[r2SCAN] Ca5Pd6Ge6 (Im-3m): calculated bandgap = 0.00 eV
[r2SCAN] O₂₁Sc₁₆ (No. 2): calculated bandgap = 0.00 eV